Compound	Space group	Theory	Result	observed
CoTa<sub>4</sub>As	I422	r²SCAN	plasma energy in r2SCAN 1.63 eV; resistivity at 300 K of a square wire 8 nm wide in r2SCAN 112.6 μΩ cm; phonon-limited resistivity at 77 K by Ziman's formula in r2SCAN 14.26 μΩ cm; Drude lifetime of the electrons at 300 K 20.71 fs; rise of the phonon-limited resistivity with temperature at 300 K in r2SCAN 0.360 % per K; ratio of the highest to the lowest resistivity by direction in r2SCAN 1.66	-
L11 CuPt	R-3m	the bands' velocities (r2SCAN, with PBEsol's spin-orbit correction)	plasma energy in r2SCAN 6.47 eV	-
Al<sub>3</sub>Os<sub>2</sub>	I4/mmm	the bands' velocities (r2SCAN, with PBEsol's spin-orbit correction)	plasma energy in r2SCAN 3.80 eV	-
Y<sub>3</sub>As<sub>2</sub>Se	Immm	r²SCAN	plasma energy in r2SCAN 4.26 eV; resistivity at 300 K of a square wire 8 nm wide in r2SCAN 32.9 μΩ cm; phonon-limited resistivity at 77 K by Ziman's formula in r2SCAN 2.40 μΩ cm; Drude lifetime of the electrons at 300 K in r2SCAN 15.9 fs; rise of the phonon-limited resistivity with temperature at 300 K in r2SCAN 0.365 % per K; ratio of the highest to the lowest resistivity by direction in r2SCAN 1.07	-
Ga<sub>2</sub>Zn<sub>3</sub>Cu<sub>4</sub>	R-3m	r²SCAN	plasma energy in r2SCAN 8.04 eV; resistivity at 300 K of a square wire 8 nm wide in r2SCAN 17.1 μΩ cm; phonon-limited resistivity at 77 K by Ziman's formula in r2SCAN 1.31 μΩ cm; Drude lifetime of the electrons at 300 K in r2SCAN 10.8 fs; rise of the phonon-limited resistivity with temperature at 300 K in r2SCAN 0.352 % per K; ratio of the highest to the lowest resistivity by direction in r2SCAN 1.25	-
AlNb<sub>8</sub>C<sub>4</sub>	C2/m	r²SCAN	plasma energy in r2SCAN 2.77 eV; resistivity at 300 K of a square wire 8 nm wide in r2SCAN 66.4 μΩ cm; phonon-limited resistivity at 77 K by Ziman's formula in r2SCAN 9.66 μΩ cm; Drude lifetime of the electrons at 300 K in r2SCAN 7.8 fs; rise of the phonon-limited resistivity with temperature at 300 K in r2SCAN 0.397 % per K; ratio of the highest to the lowest resistivity by direction 2.43	-
SnTb5Te5	C2/m, No. 12	r²SCAN	plasma energy in r2SCAN 2.68 eV; resistivity at 300 K of a square wire 8 nm wide in r2SCAN 57.0 μΩ cm; phonon-limited resistivity at 77 K by Ziman's formula in r2SCAN 6.94 μΩ cm; Drude lifetime of the electrons at 300 K in r2SCAN 19.3 fs; rise of the phonon-limited resistivity with temperature at 300 K in r2SCAN 0.347 % per K; ratio of the highest to the lowest resistivity by direction in r2SCAN 1.32	-
Hf<sub>4</sub>ScN<sub>5</sub>	I4/m	the bands' velocities (r2SCAN, with PBEsol's spin-orbit correction)	plasma energy in r2SCAN 7.75 eV	-
Ta2Mo2C3	C2/m	r²SCAN	plasma energy in r2SCAN 4.02 eV; resistivity at 300 K of a square wire 8 nm wide in r2SCAN 57.1 μΩ cm; phonon-limited resistivity at 77 K by Ziman's formula in r2SCAN 6.58 μΩ cm; Drude lifetime of the electrons at 300 K in r2SCAN 6.4 fs; rise of the phonon-limited resistivity with temperature at 300 K in r2SCAN 0.398 % per K; ratio of the highest to the lowest resistivity by direction in r2SCAN 1.37	-
Ta	Im-3m	the bands' velocities (r2SCAN, with PBEsol's spin-orbit correction)	plasma energy in r2SCAN 8.69 eV	plasma energy 6.2 eV
ThB<sub>6</sub>	Pm-3m	r²SCAN	plasma energy in r2SCAN 6.59 eV; resistivity at 300 K of a square wire 8 nm wide in r2SCAN 21.2 μΩ cm; phonon-limited resistivity at 77 K by Ziman's formula in r2SCAN 0.89 μΩ cm; Drude lifetime of the electrons at 300 K in r2SCAN 17.3 fs; rise of the phonon-limited resistivity with temperature at 300 K in r2SCAN 0.480 % per K; ratio of the highest to the lowest resistivity by direction in r2SCAN 1.00	-
SnZr<sub>2</sub>C MAX phase	-	r²SCAN	plasma energy in r2SCAN 4.94 eV; resistivity at 300 K of a square wire 8 nm wide in r2SCAN 25.7 μΩ cm; phonon-limited resistivity at 77 K by Ziman's formula in r2SCAN 2.54 μΩ cm; Drude lifetime of the electrons at 300 K in r2SCAN 11.7 fs; rise of the phonon-limited resistivity with temperature at 300 K in r2SCAN 0.385 % per K; ratio of the highest to the lowest resistivity by direction in r2SCAN 2.10	-
Os<sub>2</sub>YSiC	Cmcm	the bands' velocities (r2SCAN, with PBEsol's spin-orbit correction)	plasma energy in r2SCAN 3.17 eV	-
AgSn4Se5	I4/m	the bands' velocities (r2SCAN, with PBEsol's spin-orbit correction)	plasma energy in r2SCAN 3.21 eV	-
Ti<sub>2</sub>HfN	Cmmm	the bands' velocities (r2SCAN, with PBEsol's spin-orbit correction)	plasma energy in r2SCAN 3.55 eV	-
Zr<sub>5</sub>O<sub>2</sub>N<sub>5</sub>	C2/m	r²SCAN	plasma energy in r2SCAN 2.83 eV; resistivity at 300 K of a square wire 8 nm wide in r2SCAN 41.4 μΩ cm; phonon-limited resistivity at 77 K by Ziman's formula in r2SCAN 4.70 μΩ cm; Drude lifetime of the electrons at 300 K in r2SCAN 10.5 fs; rise of the phonon-limited resistivity with temperature at 300 K in r2SCAN 0.462 % per K; ratio of the highest to the lowest resistivity by direction in r2SCAN 8.45	-